Simulation summary

When Fe5 cluster adsorbed on clean GaAs(110) (lowest-lying isomer found, unreacted with the support) is calculated with rev-vdW-DF2 (remark: the same calculation in r2SCAN+rVV10 missed its lab check; an atom lies within the surface; a larger cell may hold a lower, longer shape; rests on an intact structure that is metastable against reacting with the surface; the heaped form may be barely stable, or a saddle), the reaction energy for cluster(N) → cluster(N−1) + isolated adatom, all adsorbed is 0.29 eV. We ran r2SCAN+rVV10 on a 3-atom Al cluster on β-Si3N4(10-10) with 4.5 NH2 and 4.5 NH per nm² (lowest form found, unreacted with the surface) (remark: this method missed its lab check; may include a change of the surface itself; an atom lies within the surface; the flat form isn't level) and found that its reaction energy for cluster(N) → cluster(N−1) + isolated adatom, all adsorbed is 1.82 eV.